Crystal & Space group & System & Method & Remark & Result \\
\hline
solid Ru(C11H19Si)2 (C11H19Si has SMILES CC(C)(C)[Si](C)(C)[c-]1cccc1) & - & molecular crystal, space group Pbcn, 4 formula units per primitive cell, hypothetical packing copied from the Fe analogue & PBE0-D4//rev-vdW-DF2 & the same calculation in rev-vdW-DF2 missed its lab check on differences between like compounds & static sublimation energy (no vibrations) 113.6 kJ/mol; sublimation enthalpy at 298 K (estimated as the static energy minus 2RT) 108.6 kJ/mol; D4 dispersion part of the static sublimation energy 136.5 kJ/mol \\
a Si dangling bond (backed by two Ge and one O) near the interface of HfO2/SiO2 on Si0.75Ge0.25(001) strained to Si & - & 0.4 Å into the Si0.75Ge0.25 from interface 4, the lower (001) face of Si0.75Ge0.25 against SiO2, total charge 0, reaction: Si-H + NH3 → Si-NH2 + H2 & HISS & one path at one site in one model; the products have a lower arrangement; not checked against measurements & energy of the final state relative to the neutral passivated site alone and NH3 in the gas 0.02 eV \\
electron-impact fragmentation of AsH(NH$_2$) gas into the positive ion AsH⁺ and the negative ion NH$_2$⁻ & - & - & CCSD(T)//ωB97X-D3(BJ) & not checked against measurements & thermochemical threshold energy at 0 K 11.51 eV \\
SiClCH3 on the Ru/Si-terminated CsCl-type RuSi(110) surface & - & - & RPBE//rev-vdW-DF2 & the same calculation in rev-vdW-DF2 missed its lab check & formation energy (against CH4(g), SiH4(g), HCl(g) and H2(g)) -0.82 eV \\
RhSi & P213 & free-standing 1.16 nm diameter [110] nanowire, 54 atoms per repeat, as Rh27Si27, 300 K, current along the wire & DFT-r2SCAN & not checked against measurements & ballistic conductance 2.40 G₀; ballistic conductance per cross-sectional area 0.177 ×10¹⁵ S/m²; ratio to the bulk's ballistic conductance per area 1.81; ratio to the bulk's conductivity (at the same constant relaxation time) 0.873 \\
AlN(10$\bar{1}$0) (clean surface) & - & surface Al atom (bonded to 3 N, and to O of the adsorbate; 0.1 Å above the adsorbate-free surface's top heavy atom) beside reacted MoO2Cl2 (split into ClMoO2 (on Al and N) and Cl (on Al)), surface concentration Γ = 1.08 nm⁻² & HSE06 ΔSCF on r²SCAN+rVV10 geometries & its lab check passed, but had no case like this; its calibration, in a metal, may not carry over; other products may be lower & core-level Al 2p3/2 binding energy (from the vacuum level of the adsorbate-free surface, calibrated to one measured line) 78.23 eV \\
Pd interstitial within a freestanding 2H-WSe$_2$ monolayer & - & - & r²SCAN+rVV10 + SOC & the same atoms are lower as another defect; such values missed their lab check & transition level above valence band (+2/+1) -0.62 eV; transition level below conduction band (+2/+1) 2.03 eV; transition level relative to the vacuum level (+2/+1) -5.71 eV; transition level above valence band (+1/0) 0.28 eV; transition level below conduction band (+1/0) 1.13 eV; transition level relative to the vacuum level (+1/0) -4.81 eV \\
one Kr atom on free-standing graphene with a six-atom hole (one ring) whose 6 rim atoms each carry one H & - & - & HSE06-D3(BJ) on r²SCAN+rVV10 geometries & r2SCAN+rVV10 missed its lab check on the few such cases measured; partly strain, at r2SCAN+rVV10's lattice constant & energy relative to the free gas (at the transition state for passing through) 3.05 eV; barrier to pass through the sheet from its physisorption well 3.21 eV \\
amorphous multicomponent oxide with In, Ga and Zn cations in a mole ratio of 2:2:1 & - & O atom (bonded to 2 In and 1 Ga at 1.85 to 2.24 Å), pristine structure from quench run 1 & LAK on r²SCAN geometries & such values missed their lab check; a learned potential made the glass & quadrupole coupling C_Q of ¹⁷O 4.61 MHz \\
the gas-phase dissociative ionization e⁻ + GaCl2(NH2) → GaCl(NH2)⁺ + Cl + 2 e⁻ & - & - & PBE0-D3(BJ)//ωB97X-D3(BJ) & not checked against measurements & thermochemical threshold energy at 0 K 11.75 eV \\
4-atom Zn cluster on the Ru(0001) surface & - & most stable flat-lying geometry & r²SCAN+rVV10 & - & shortest Zn-Zn distance within the cluster 2.62 Å; shortest distance to a surface Ru atom 2.46 Å; net Bader charge on the cluster 0.63 e; net Hirshfeld spin moment on the cluster 0.0 μB; adhesion energy against the free cluster frozen in this shape (positive if bound) 7.90 eV \\
HF adsorbed on Ir(111), with a quarter layer of O in fcc hollows (2×2) & - & coverage 0.98 per nm², intact & rev-vdW-DF2 & not checked against measurements; at best metastable, as a reacted form is lower in r2SCAN+rVV10 & adsorption energy (negative if bound) -0.26 eV \\